First-principles data

diamond cubic silicon, C_Si–Pt_Si, charge -1, spin 1/2, about Cs symmetry, nucleus: Si with 4 Si at 2.35 to 2.37 Å, 6.02 Å from the atom with the most spin, mean of 2 alike by PBEsol on HSE06 geometries → spin-up minus spin-down electron count in the atom's Voronoi cell 0.023 electrons